Calculated properties

In experiments on VLuO4 (I41/amd), the density is 6.23 g/cm³ (zircon type). r²SCAN gives zircon VLuO₄ a density of 6.29 g/cm³, an energy above competing phases of -196 meV/atom and a cohesive energy of 6.64 eV/atom.

r²SCAN gives BiBaBS₄ (#12) a density of 4.50 g/cm³, an energy above competing phases of -4 meV/atom and a cohesive energy of 4.28 eV/atom.

r2SCAN+U gives NiCuO₂ (#12) a density of 6.67 g/cm³ and an energy above competing phases of 15 meV/atom.

r2SCAN+U predicts that CaNi₂O₁₀P₂ (#70) has a density of 3.85 g/cm³, an energy above competing phases of 53 meV/atom and a states at Fermi level of 0.25 per eV per atom.

GGA-PBEsol gives Cd₂Hg (#139) a density of 10.83 g/cm³, an energy above competing phases of -3 meV/atom and a states at Fermi level of 0.28 per eV per atom.

r2SCAN+U gives VSiO₃ (#15) a density of 4.01 g/cm³ and an energy above competing phases of 19 meV/atom.

r²SCAN gives Cd₂Li₂O₃ (#166) a density of 6.21 g/cm³, an energy above competing phases of 0 meV/atom and a cohesive energy of 3.54 eV/atom.

r²SCAN gives Bi₂Y₃Te (#71) a density of 7.29 g/cm³, an energy above competing phases of -1 meV/atom, a cohesive energy of 4.49 eV/atom and a states at Fermi level of 0.32 per eV per atom.

Measurements on BeO (P63mc) find a density of 3008 kg/m³ (hexagonal) and a cohesive energy of 282.8 kcal/mol. r²SCAN gives wurtzite BeO (P63mc) a density of 3.03 g/cm³, an energy above competing phases of -2964 meV/atom and a cohesive energy of 6.30 eV/atom.

Experimentally, Fe17Y2 (Th2Ni17 type, P63/mmc) has a density of 7.267 g/cm³ (X-ray density). r²SCAN predicts that rhombohedral Fe₁₇Y₂ has a density of 7.16 g/cm³, an energy above competing phases of 12 meV/atom, a cohesive energy of 4.61 eV/atom and a states at Fermi level of 0.49 per eV per atom.

r2SCAN+U predicts that BaTbCuO₅B (#100) has a density of 6.79 g/cm³ and an energy above competing phases of -11 meV/atom.

r²SCAN gives MoTa₄C₄ (#87) a density of 13.46 g/cm³, an energy above competing phases of -10 meV/atom, a cohesive energy of 8.13 eV/atom and a states at Fermi level of 0.24 per eV per atom.

r2SCAN+U predicts that MoY₃O₇ (#20) has a density of 5.48 g/cm³ and an energy above competing phases of 4 meV/atom.

r²SCAN gives NaSbTeO₆ (#163) a density of 5.06 g/cm³, an energy above competing phases of -51 meV/atom and a cohesive energy of 4.01 eV/atom.

r²SCAN predicts that Bi₂PdZr₆ (#189) has a density of 8.69 g/cm³, an energy above competing phases of -30 meV/atom, a cohesive energy of 5.23 eV/atom and a states at Fermi level of 0.65 per eV per atom.

r²SCAN gives clinopyroxene ZnCaGe₂O₆ (#15) a density of 4.82 g/cm³, an energy above competing phases of 10 meV/atom and a cohesive energy of 4.99 eV/atom.

Measurements on MgSiO3 (Pbca) find a density of 3190 kg/m³ (enstatite). r²SCAN gives MgSiO₃ orthopyroxene a density of 3.21 g/cm³, an energy above competing phases of -6 meV/atom and a cohesive energy of 6.05 eV/atom.

r²SCAN gives Co₄FePr (#187) a density of 8.15 g/cm³, an energy above competing phases of 75 meV/atom and a states at Fermi level of 0.67 per eV per atom.

r2SCAN+rVV10 predicts that Y₃AsTe₃ (#11) has a density of 5.50 g/cm³, an energy above competing phases of 53 meV/atom, a cohesive energy of 5.05 eV/atom and a states at Fermi level of 0.075 per eV per atom.

r2SCAN+rVV10 predicts that MoNbSr₂O₆ (#12) has a density of 5.94 g/cm³, an energy above competing phases of 1 meV/atom and a cohesive energy of 6.35 eV/atom.

r2SCAN+rVV10 gives BiTeS3 (P21/m) a density of 5.13 g/cm³, an energy above competing phases of 167 meV/atom, a cohesive energy of 2.92 eV/atom and a states at Fermi level of 0.26 per eV per atom.

r2SCAN+rVV10 gives PdY₂Se (#63) a density of 6.53 g/cm³, an energy above competing phases of 14 meV/atom, a cohesive energy of 5.43 eV/atom and a states at Fermi level of 0.59 per eV per atom.

r²SCAN gives Ti₆Sr₂O₁₃ (#12) a density of 4.33 g/cm³, an energy above competing phases of 8 meV/atom and a cohesive energy of 6.62 eV/atom.

r²SCAN gives Zr3Ni3Sb4 (I-43d) a density of 8.28 g/cm³, an energy above competing phases of 16 meV/atom and a cohesive energy of 4.84 eV/atom.

Experimentally, Ba2SiO4 (Pnma) has a density of 5.4 g/cm³. r²SCAN predicts that orthorhombic Ba₂SiO₄ (#62) has a density of 5.44 g/cm³, an energy above competing phases of -76 meV/atom and a cohesive energy of 6.12 eV/atom.

r2SCAN+rVV10 gives C4H7AsO2S2 (P212121) a density of 2.12 g/cm³, an energy above competing phases of 168 meV/atom and a cohesive energy of 4.20 eV/atom.

r2SCAN+rVV10 predicts that Nb₃Rb₂Cl₉ (#12) has a density of 3.49 g/cm³, an energy above competing phases of -25 meV/atom and a cohesive energy of 4.25 eV/atom.

r2SCAN+U gives NiCsAsO₄ (#148) a density of 4.75 g/cm³ and an energy above competing phases of -29 meV/atom.

r²SCAN predicts that ordered ScSb₀.₅P₀.₅ (#194) has a density of 4.58 g/cm³, an energy above competing phases of 23 meV/atom, a cohesive energy of 4.88 eV/atom and a states at Fermi level of 0.23 per eV per atom.

r2SCAN+rVV10 predicts that Bi₅Se₈ (#216) has a density of 6.48 g/cm³, an energy above competing phases of 113 meV/atom, a cohesive energy of 2.93 eV/atom and a states at Fermi level of 0.38 per eV per atom.

r²SCAN predicts that InNi₂PbO₆ (#146) has a density of 8.02 g/cm³, an energy above competing phases of 44 meV/atom, a cohesive energy of 4.39 eV/atom and a states at Fermi level of 0.17 per eV per atom.

r²SCAN gives NbDyRa₂O₆ (#225) a density of 8.56 g/cm³ and an energy above competing phases of -76 meV/atom.